| Crystal | Symmetry | System | Method | Remark | Result | measured |
|---|---|---|---|---|---|---|
| hexagonal Co2F9K3Mn | P6_3/mmc | - | PBE+U | - | maximum spin magnetic moment on a single atom 4.690 Bohr magnetons | - |
| OSb2Te2 | - | free-standing 2D crystal, isotropic in-plane strain of +0.75% | PBE+D3(BJ) | - | mh* (harmonic average over directions) 0.477 m₀ | - |
| cubic AgAlLi2 | F-43m | same cell size and shape as Li2AgSn | PBEsol+D3(BJ) | - | mean density of states in a window of roughly ±0.2 eV centred on EF 0.333 states/eV per atom; average band velocity magnitude at EF 9.785 10⁵ m/s | - |
| hexagonal BiSbV6 | P-6m2 | biaxial ε∥ = +2%, (11-20) plane | PET-MAD-S 1.6 (machine-learned potential) | - | mean atomic volume 16.2 A^3/atom | - |
| orthorhombic silicon(IV) oxide | Imma | - | rSCAN | doubtful: it includes the strain energy of another functional's geometry | ΔEf -3.05 eV per atom | SiO2 (phase not stated): formation enthalpy = -911 kJ/mol (298 K, crystalline) |
| tetragonal ordered K0.25Li0.75H2N | I-4 | - | PET-MAD-S 1.6 (machine-learned potential) | - | mean atomic volume 10.6 A^3/atom | - |
| hexagonal CdPb | P-6m2 | - | PET-MAD-S 1.6 (machine-learned potential) | without LO-TO splitting | highest-frequency Γ mode without LO–TO splitting 93 cm-1 | - |
| ordered Hf0.5Zr0.5BiBr | - | free-standing 2D crystal | vdW-DF-cx | - | mean density of states in a window of roughly ±0.2 eV centred on EF 0.518 states/eV per atom | - |
| C15 ZrV2 | Fd-3m | - | optB88-vdW | - | total density of states (TDOS) at EF 1.954 states/eV per atom | - |
| SnSi3 | P3m1 | +1.2% uniaxial strain along [1-100] | DFT (r2SCAN) | - | strain-induced change in total energy 1.421 meV atom⁻¹; stress along the uniaxial loading direction (positive for tension) 1.627 GPa | - |
| orthorhombic InNi3Pd3Sn | Pmm2 | - | DFT (r2SCAN) | - | calculated density 9.549 g/cm3; average nearest-neighbor distance ⟨dNN⟩ 2.516 angstrom; a 2.912 angstrom; b-axis lattice constant 7.528 angstrom; unit-cell edge length c 5.783 angstrom; mean distance between the Pd site and its first-shell neighbors 2.805 angstrom | - |
| Co5Cu | P-62m | +3.6% uniaxial strain along [1-100] | DFT (LDA) | - | mean density of states in a window of roughly ±0.2 eV centred on EF 0.854 states/eV per atom; spin polarization P close to the Fermi level -60.72 %; maximum spin magnetic moment on a single atom 1.548 Bohr magnetons | - |
| monoclinic ordered In0.5Ga1.5O3 | Cm | uniaxial strain ∥ [010]: +2.25%, transverse dimensions constant | GFN1-xTB (tight binding) | - | strain-induced change in total energy 4.122 meV atom⁻¹; stress along the uniaxial loading direction (positive for tension) 4.831 GPa | - |
| Br8CoZn3 | - | free-standing 2D crystal | hybrid DFT (HSE06) | doubtful: the run may have ended in a false, metastable or unconverged electronic or spin state | theoretical Eg 2.13 eV | - |
| BiSbSeTe2 | - | free-standing 2D crystal, isotropic in-plane strain of -1% | DFT-PBE | - | lowest optical phonon frequency at Γ (imaginary shown as negative) 35.33 cm-1 | - |
| orthorhombic GeLiNO | Pca2_1 | - | DFT-PBEsol | - | theoretical minimum vertical band gap 3.433 eV | - |